| formula | space group | method | formation enthalpy [eV atom⁻¹] |
|---|---|---|---|
| LiCuI2 | I-42d | r2SCAN+rVV10 | -0.75 |